[r²SCAN] Ir2CuInB (P4/mmm): interband ε2 (3 eV) = 10, interband ε2 (5 eV) = 8.6
[r²SCAN] ZrNbIn2 (P4/mmm): interband ε2 (3 eV) = 14, interband ε2 (5 eV) = 12
[r²SCAN] Mg4ZrAg (P4/mmm): interband ε2 (3 eV) = 14, interband ε2 (5 eV) = 2.1
[r²SCAN] Cu2MnSb (P4/mmm): interband ε2 (0.5 eV) = 76, interband ε2 (0.75 eV) = 61, interband ε2 (1 eV) = 32, interband ε2 (1.25 eV) = 25, interband ε2 (1.5 eV) = 23, interband ε2 (2 eV) = 24